- H₂O₂ + SiH(OSiH₃)₃ → H₂O + Si(OH)(OSiH₃)₃ (in water), pure water as a continuum only, non-dissociated solutes at 1 mol/L: r2SCAN-D4/SMD//B3LYP-D4 (remark: checked against only a few measurements) ΔG at 25 °C -441.3 kJ mol⁻¹